First-principles data

With r²SCAN+D3(BJ), we obtain for monoclinic oxygen (O) in #12 (remark: doubtful) a m$_e$* of 1.46 m_e. With PBEsol, we obtain for trigonal CaH$_6$MgSr in #156 (remark: doubtful) a m$_e$* of 0.45 m_e. With GLLB-SC, we obtain for trigonal MgSe$_2$Te$_4$Zn$_5$ in #156 (+1.2% biaxial strain in the (0001) plane) a m$_e$* of 0.13 m_e. With r2SCAN, we obtain for In3Ga5P5As3 in Pmm2 a m$_e$* of 0.08 m_e. With HSE06, we obtain for K3AlF6 in I4/m a m$_e$* of 0.55 m_e. Calculations on cubic PbPdTi in #216 with GLLB-SC yield a m$_e$* of 0.70 m_e. With r2SCAN, we obtain for triclinic Ag$_2$CdGa$_2$S$_8$Zn$_3$ in #1 (at 4 GPa) a m$_e$* of 0.19 m_e. With r²SCAN+D3(BJ), we obtain for triclinic Al$_2$C$_6$Cl$_{10}$N$_2$S$_4$ in #2 (at 2 GPa) (remark: doubtful) a m$_e$* of 1.88 m_e. Calculations on MnI2 in C2/m (on the lattice of MnAt2) with r²SCAN+D3(BJ) yield a m$_e$* of 0.95 m_e. Calculations on 1T-PtS2 in P-3m1 (+2.25% shear strain between [11-20] and [0001]) with HSE06+D3 (remark: doubtful) yield a m$_e$* of 0.32 m_e. Calculations on orthorhombic L-cysteine (C$_3$H$_7$NO$_2$S) with r²SCAN+D3(BJ) yield a m$_e$* of 2.42 m_e. Calculations on wurtzite cadmium selenide in #186 (+6.75% shear strain between [0001] and [11-20]) with EV93 yield a m$_e$* of 0.12 m_e. When unstrained CdSe (wurtzite, P63mc) is measured, the electron mass is 0.13 m_e (300 K).